Computed values

Calculations on FrAgSnCl6 (space group P312, #149) with PET-MAD-S 1.6+D3(BJ) (machine-learned potential) yield an average volume per atom of 34 Å³/atom.
With Stillinger-Weber (force field), we obtain for Zn5Cd3S8 (space group Cm) an average volume per atom of 22 Å³/atom.